{"compound": "X2 phase YSO", "system": "under biaxial strain of +1.5% in the (010) plane, other dimensions fixed", "method": "r2SCAN", "effective mass of electrons [mₑ]": 0.58}
{"compound": "Mo2TiWS8", "space_group": "Imm2", "system": "+2.4% strain applied along the [001] axis", "method": "r²SCAN+D3(BJ)", "longest Mo–X distance (X = first-shell neighbor) [Å]": 2.435, "average lateral strain [%]": -0.438}